Task: estimate the DFT-r2SCAN result for a Zn atom (bonded to 4 O at 1.92 to 2.00 Å) in low-density a-InGaZnO$_{4}$ (ρ = 4.75 g/cm³) (quenched structure 4, no defects) (remark: such values missed their lab check; a learned potential made the glass).
Answer: ⁶⁷Zn C_Q -18.5 MHz and EFG asymmetry parameter η 0.85